Calculated properties

HSE06 predicts that La3AlO6 (space group Cmc21, No. 36) has a calculated least direct gap of 5.85 eV.

LDA predicts that TaTc2Be (space group Fm-3m, No. 225) has a depth of absorption at 30.4 nm by TDDFT of 9.0 nm, a depth of absorption at 58.4 nm by TDDFT of 6.7 nm, a reflectance at 30.4 nm by TDDFT of 1.73 % and a reflectance at 58.4 nm by TDDFT of 25.1 %.